Q: What does r2SCAN with HSE06 band edges give for Cd on Se's site in CdBe2Se3 [Fdd2] (site 16b at 0.03 0.42 0.62, in the growth that favours it most)?
A: The formation energy with the Fermi level at midgap is 2.92 eV.

Q: What does r²SCAN give for double perovskite Ba2TmNbO6 (111) (top layer a half-occupied layer of Tm, then BaO3, from the bulk band edges) (remark: 4f levels left out)?
A: The E_vac − E_VBM is 3.25 eV.

Task: estimate the DD-RSH-CAM result for substitutional nitrogen on the oxygen site (NO) in Ba2MgMoO6 (barium magnesium molybdenum oxide) [Fm-3m] (remark: further charges may be stable).
Answer: (+3/+2) defect level above the top of the valence band 1.53 eV, (+3/+2) defect level below the bottom of the conduction band 2.96 eV, (+2/-1) defect level above the top of the valence band 2.35 eV and (+2/-1) defect level below the bottom of the conduction band 2.14 eV

Task: estimate the r²SCAN result for Ho2FeC4 (holmium iron carbide) [Ibam].
Answer: mean atomic volume 12.6 Å3/atom

Task: estimate the r2SCAN with HSE06 band edges result for a substitutional sulfur atom (SGe) in diamond-cubic germanium [Fd-3m] (under the most favorable growth conditions for the defect) (remark: further charges may be stable).
Answer: defect formation energy of the +2 charge state for EF at the valence band edge 1.69 eV, defect formation energy of the +1 charge state for EF at the valence band edge 1.75 eV, defect formation energy of the 0 charge state for EF at the valence band edge 2.19 eV, defect formation energy of the -1 charge state for EF at the valence band edge 3.01 eV, defect formation energy of the -2 charge state for EF at the valence band edge 3.71 eV and defect formation energy of the -3 charge state for EF at the valence band edge 4.78 eV

Q: What does r2SCAN+rVV10 with HSE06 band edges give for substitutional antimony on the tellurium site (SbTe) in scandium(III) telluride (Sc2Te3) [Fddd] (Wyckoff site 32h, x = 0.12, y = 0.37, z = 0.54, growth conditions giving the lowest defect formation energy)?
A: The defect formation energy of the +1 charge state for EF at the valence band edge is 1.42 eV, the defect formation energy of the 0 charge state for EF at the valence band edge is 1.02 eV and the defect formation energy of the -1 charge state for EF at the valence band edge is 1.03 eV.

Task: estimate the HSE result for diffusion of magnesium-site cadmium via magnesium vacancies in rock salt magnesium oxide (q = -2).
Answer: three-dimensional migration energy 2.02 eV and highest saddle-point energy for solute jumps 1.50 eV

Q: What does r²SCAN give for C15 TaCo2 (110) [Fd-3m] (top layer a half-occupied layer of Co, then TaCo)?
A: The average surface energy of the two slab faces is 2.94 J/m^2 and the mean direction-averaged surface stress (tensile positive) is 1.7 N/m.